As DB (AsGaIn back-bonded) near Al2O3/In0.5Ga0.5As(001) with As termination, 1.4 Å into the In0.5Ga0.5As from interface 2, the lower As-terminated (001) face of In0.5Ga0.5As against Al2O3, total charge 0, reaction: among the atoms of As• + H2S, a step that forms As-S
functional: HSE06
remark: one path at one site in one model; a more direct path may be much lower; a doubtful saddle; no saddle lies above both ends; not checked against measurements
reverse barrier: 0.32 eV

mono-H-terminated Ge(111), one H per top-layer Ge, etch step (*Ge)2GeI2 + I2(g) → (*Ge)GeI3 + *GeI (I2 breaking the Ge-Ge back bond; once the site has reacted with 1 HI), 1.25 nm² slab cell
functional: r²SCAN+rVV10
remark: this method missed its lab check on barriers; a ligand bridges two atoms, which the equation doesn't show; a lower path may exist; other bonds change too
reverse barrier: 0.37 eV

a regular Ga-O bond near the interface of SiO2 on the polar faces of GaN, 0.0 Å into the GaN from interface 1, the Ga face, (0001), of GaN against SiO2, total charge 0, reaction: Ga-O + H2O → Ga-OH + H-O
functional: RPBE
remark: one path at one site in one model; the end is hardly a minimum; not checked against measurements
reverse barrier: 0.01 eV
ΔE = E_final − E_initial: 0.10 eV

(0001) surface of β-Si3N4 covered with NH2 (6.0 nm⁻²) and NH (6.0 nm⁻²), reaction N-Si(SiCl3)Cl2* + NH2 → N-Si(SiCl3)Cl(NH2)* + Cl (ligand's substitution by a radical; following N-H* + Si2Cl6 → N-Si(SiCl3)Cl2* + HCl; the grafted Si is bonded to one NH of the surface; SiCl3 = trichlorosilyl), A_cell = 1.50 nm²
functional: rev-vdW-DF2//r²SCAN+rVV10
remark: not checked against measurements; a barrierless path may exist; a state is metallic, and so sensitive to the k-mesh
reverse activation barrier E_a,r with respect to the adsorbed products: 1.71 eV
effective barrier with desorption included (largest climb from any state to a later one along the reaction path): 1.62 eV

a Ge dangling bond (backed by three O) near the interface of nitrided GeO2 on Ge(001), 5.1 Å into the amorphous GeO2 from interface 1, total charge 0, reaction: Ge• + HF → Ge-F + H
functional: LC-ωPBE
remark: one path at one site in one model; the released atom ends up bonded, not free; an end point may not be fully relaxed; more than one step, with one saddle converged; the path dips below its end; not checked against measurements
reverse barrier: 1.87 eV

bare ZnS(110) of the F4̄3m zinc-blende polymorph, etch step *Zn + *SH + HCl(g) → *Zn-Cl + H2S(g) (HCl turning SH into H2S; once the site has reacted with 1 HCl), 1.22 nm² slab cell
functional: rev-vdW-DF2//r²SCAN+rVV10
remark: not checked against measurements; a barrierless path may exist; the product is barely a minimum
reverse barrier height referenced to the adsorbed products: 0.02 eV

model 3 of the (Si2O)≡Si• dangling bond near the Si(001)/SiO2 interface, 0.7 Å into the Si from interface 2, total charge 0, reaction: Si-H + HF → Si-F + H2
functional: HSE06
remark: one path at one site in one model; an end point may not be fully relaxed; the products have a lower arrangement; not checked against measurements
reverse barrier: 1.49 eV
ΔE = E_final − E_initial: -0.15 eV

clean TiN(100), etch step *NH2 + *NH → *N + NH3(g) (NH3 forming from NH2 and a neighbouring NH; once the site has reacted with 3 HBr), 1.16 nm² slab cell
functional: rev-vdW-DF2//r²SCAN+rVV10
remark: not checked against measurements; a higher saddle may lie on the way; its electronic state is in doubt; the initial surface may have a lower form; the reference surface relaxed to a lower form; the saddle covers only a later part of the step; the saddle covers only part of the step
reverse barrier height referenced to the adsorbed products: 1.58 eV

bare monoclinic HfO2(-111), reaction CCTBA → CO* + C11H10Co2O5* (dissociative adsorption), 1.31 nm² cell
functional: HSE06-D3(BJ)//r²SCAN+rVV10
remark: r2SCAN+rVV10 missed its lab check on barriers; a higher saddle may lie on the way; a lower path may exist; its electronic state is in doubt
reverse barrier: 1.09 eV

Si(100)-(2×1), with one Cl on each dimer atom, etch step F(g) → F (on its neighbour Si), with the surface's Si-Si (the named bond) parted (the first reaction of F• near the Si-Si dimer bond of (*Si)2(*SiCl)SiCl), 1.18 nm² cell
functional: HSE06-D3(BJ)//r²SCAN+rVV10
remark: this method missed its lab check on barriers; a barrierless path may exist; a lower path may exist; another bond may react more easily; its electronic state is in doubt; semilocal DFT tends to lower or remove radicals' barriers; the etchant has already bound at the start; the saddle covers only part of the step; the saddle may be that of another motion
reverse barrier: 1.68 eV

Si0.5Ge0.5(100)-(2×1), with one F on each dimer atom, etch step (*Si)GeF3 + HF(g) → *SiH + GeF4(g) (HF breaking the last Ge-Si back bond; once the site has reacted with 2 F2), at the Ge that starts bonded to F at 1.70, F at 1.76, F at 1.76, F at 2.27 and Si at 2.37 Å, whose 2.37 Å bond breaks, 1.22 nm² cell
functional: HSE06-D3(BJ)//r²SCAN+rVV10
remark: r2SCAN+rVV10 missed its lab check on barriers; may include the relief of strain in an etched pit; one random arrangement of the alloy; other bonds change too
reverse activation barrier with respect to the adsorbed final state: 2.07 eV

AlN(0001), with three F for every four top Al atoms, etch step *AlF + HF(g) → *AlF-F + H (on 1 N) (HF splitting its H-F bond), at a site with one Al that starts bonded to F at 1.67, N at 1.91, N at 1.93 and N at 1.93 Å, 1.00 nm² cell
functional: r²SCAN+rVV10
remark: not checked against measurements; a higher saddle may lie on the way; the polar slab has an unscreened field; the saddle covers only a later part of the step; the saddle covers only part of the step
reverse barrier: 0.79 eV

hydroxylated α-Al2O3(0001), with 15.3 bridging OH per nm², reaction O-H* + VOCl3 → O-VOCl2* + HCl (first ligand exchange), 1.37 nm² cell
functional: rev-vdW-DF2//r²SCAN+rVV10
remark: r2SCAN+rVV10 missed its lab check on barriers; a higher saddle may lie on the way; the saddle covers only a later part of the step; the saddle covers only part of the step
E_b,rev referenced to the adsorbed products: 0.29 eV

clean AlAs(001)-c(4×4)β, reaction PH2C(CH3)3(g) → PHC(CH3)3* + H* (dissociative adsorption) at the two atoms of one dimer (bare As and bare As), the dimer sits at the centre of its block, 1.28 nm² lateral cell
functional: r²SCAN+rVV10
remark: this method missed its lab check on barriers; other bonds change too
reverse barrier: 0.51 eV

an O vacancy near the interface of SiO2 on the polar faces of 4H-SiC (model 3), 1.9 Å into the amorphous SiO2 from interface 1, the Si face, (0001), of 4H-SiC against SiO2, total charge 0, reaction: Si-Si + H2 → Si-H + H-Si
functional: HSE06
remark: one path at one site in one model; not checked against measurements
reverse barrier: 2.64 eV

silicon dangling bond back-bonded to three oxygen atoms near the interface of SiO2 with Si0.75Ge0.25(110) coherently strained to Si, 4.3 Å into the amorphous SiO2 from interface 2, total charge 0, reaction: Si• + H2S → Si-SH + H
functional: HISS
remark: one path at one site in one model; the bonds that change differ from those named; only one step of a longer route, starting from an intermediate; not checked against measurements
reverse barrier: 0.60 eV

bare α-quartz SiO2(0001), closed by siloxane bridges, etch step (*O)4Si + H2O(g) → (*O)3Si(OH) + *OH (H2O breaking the Si-O back bond), 1.44 nm² cell
functional: RPBE//r²SCAN+rVV10
remark: r2SCAN+rVV10 missed its lab check on barriers; a higher saddle may lie on the way; any barrier to the etchant's arrival is left out
reverse barrier: 0.66 eV

oxygen vacancy near the Al2O3/Si(001) interface, 0.5 Å into the amorphous Al2O3 from interface 2, the lower (001) face of Si against Al2O3, total charge +1, reaction: H in the O vacancy → the vacancy + H on a nearby anion
functional: HSE06
remark: one path at one site in one model; the products have a lower arrangement; not checked against measurements
reverse barrier: 1.75 eV
ΔE = E_final − E_initial: -0.25 eV

an O vacancy near the interface of amorphous Al2O3 on amorphous SiO2, 6.1 Å into the amorphous SiO2 from interface 1, total charge 0, reaction: among the atoms of Si-Si + H2O, a step that breaks O-H and forms Si-H
functional: HISS
remark: one path at one site in one model; a more direct path may be much lower; may include a change elsewhere in the stack; the top is that of the reactants' approach, before the bond breaks; the bond breaks after this top; not checked against measurements
reverse barrier: 3.74 eV

hydroxylated wurtzite ZnO(0001) with 5.6 bridging OH/nm², reaction O-H* + ZnMe2 → O-ZnMe* + CH4 (first ligand exchange), in-plane supercell area 1.08 nm²
functional: r²SCAN+rVV10
remark: this method missed its lab check on barriers; a higher saddle may lie on the way; the polar slab has an unscreened field; the saddle covers only a later part of the step; the saddle covers only part of the step
E_b,rev referenced to the adsorbed products: 0.90 eV

O vacancy near the interface of Al-doped HfO2/SiO2 on Si(001), 2.3 Å into the amorphous SiO2 from interface 2, the first interface of SiO2 with HfO2, total charge 0, reaction: Si-Si + H2 → Si-H + H-Si
functional: HSE06
remark: one path at one site in one model; an end point may not be fully relaxed; not checked against measurements
reverse barrier: 2.78 eV

fivefold site of ScF3(100), ligand transfer F* + BCl3 → Cl* + BFCl2, which hands Cl to a top Sc atom (originally bonded to 5 F; already with 2 Cl in place of as many F), 1.62 nm² slab cell
functional: ωB97M-V//r²SCAN+rVV10
remark: r2SCAN+rVV10 missed its lab check on barriers; a higher saddle may lie on the way; other bonds change too; the saddle covers only a later part of the step; the saddle covers only part of the step
reverse barrier height referenced to the adsorbed products: 1.01 eV

clean InP(110), etch step *InCl2 + Cl2(g) → *InCl2-Cl + Cl (on 1 P), where Cl is shared with In (Cl2 splitting its Cl-Cl bond; once the site has reacted with 2 Cl2), 1.47 nm² slab cell
functional: HSE06-D3(BJ)//r²SCAN+rVV10
remark: not checked against measurements; a barrierless path may exist; a higher saddle may lie on the way; a lower path may exist; the reference surface relaxed to a lower form; the saddle covers only a later part of the step; the saddle covers only part of the step
reverse barrier: 0.15 eV

an In dangling bond (backed by two P and one O) near the interface of Al2O3 on In-terminated InP(001), 0.4 Å into the InP from interface 2, the lower cation-terminated (001) face of InP against Al2O3, total charge 0, reaction: In-H → H in one of that atom's back bonds
functional: HISS
remark: one path at one site in one model; the bonds that change differ from those named; the products have a lower arrangement; not checked against measurements
reverse barrier: 0.85 eV
ΔE = E_final − E_initial: 0.47 eV

bare anatase TiO2(001), etch step *TiF2 + HF(g) → *TiF2-F + H (on 1 F) (HF splitting its H-F bond; once the site has reacted with 2 HF), 1.28 nm² cell
functional: ωB97M-V//r²SCAN+rVV10
remark: not checked against measurements; a barrierless path may exist; a higher saddle may lie on the way; a lower path may exist; other bonds change too; the product isn't quite the equation's; the saddle may be that of another motion; the surface is metastable, as it has a lower form
reverse barrier: 1.44 eV

oxygen vacancy near the a-La2O3/a-SiO2 interface, 1.2 Å into the amorphous SiO2 from interface 1, total charge 0, reaction: Si-Si + a free H atom → Si• + H-Si, or a bridge of H
functional: RPBE
remark: one path at one site in one model; may include a change elsewhere in the stack; not checked against measurements
reverse barrier: 1.10 eV

diamond(111), with one F on each top C atom, etch step (*C)3CF + F(g) → (*C)2CF2 + *C• (F• breaking the C-C back bond), 0.88 nm² cell
functional: RPBE//r²SCAN+rVV10
remark: r2SCAN+rVV10 missed its lab check on barriers; its electronic state is in doubt; semilocal DFT tends to lower or remove radicals' barriers
reverse barrier: 0.54 eV

hydroxylated bixbyite In2O3(111) with 3.4 OH per nm² in bridging sites, etch step *In + *OH + HF(g) + HF(g) → *In-F + HF(g) + H2O(g) (HF turning OH into H2O, with a second HF as the proton's relay), A_cell = 1.78 nm²
functional: RPBE//r²SCAN+rVV10
remark: not checked against measurements; a barrierless path may exist; a higher saddle may lie on the way; the saddle covers only a later part of the step; the saddle covers only part of the step; the saddle may be that of another motion
reverse activation barrier with respect to the adsorbed final state: 0.03 eV

Ge dangling bond bonded to two Si atoms and one Ge atom near the interface between SiO2 and fully relaxed Si0.25Ge0.75(001), 0.9 Å into the Si0.25Ge0.75 from interface 1, total charge 0, reaction: Ge-H → H in one of that atom's back bonds
functional: RPBE
remark: one path at one site in one model; the products have a lower arrangement; the same calculation in HSE06 missed its lab check
reverse barrier: 0.22 eV
ΔE = E_final − E_initial: 1.22 eV

oxygen vacancy near the Si4O5N2/Si(001) interface, 4.7 Å into the amorphous Si4O5N2 from interface 1, total charge 0, reaction: among the atoms of Si-Si + HF, a step that breaks F-H and forms Si-H and Si-F
functional: RPBE
remark: one path at one site in one model; a more direct path may be much lower; may include a change elsewhere in the stack; the products have a lower arrangement; no saddle lies above both ends; not checked against measurements
reverse barrier: 3.53 eV

Ge dangling bond bonded to two Si atoms and one Ge atom near the interface between SiO2 and fully relaxed Si0.5Ge0.5(001), 0.5 Å into the Si0.5Ge0.5 from interface 2, total charge 0, reaction: Ge-H → bare Ge + H in a nearby bond
functional: RPBE
remark: one path at one site in one model; the climb out of an intermediate well exceeds this barrier; more than one step, with one saddle converged; the products have a lower arrangement; the same calculation in HSE06 missed its lab check
reverse barrier: 0.22 eV

trivalent Si center back-bonded to two Si atoms and one O atom near the Si(001)/HfO2 interface, 0.4 Å into the Si from interface 1, the upper (001) face of Si against HfO2, total charge 0, reaction: Si• + HCl → Si-Cl + H
functional: RPBE
remark: one path at one site in one model; the released atom ends up bonded, not free; a doubtful saddle; no saddle lies above both ends; more than one step, with one saddle converged; the path dips below its end; the products have a lower arrangement; not checked against measurements
reverse barrier: 0.67 eV